Simulation summary

At the r²SCAN level, Ca4FeO6 (R-3c, no. 167) shows an E_f of -2.7 eV per atom. At the HSE06 level, Hg2ZnS3 (Cmc21, no. 36) shows an E_f of -0.5 eV per atom.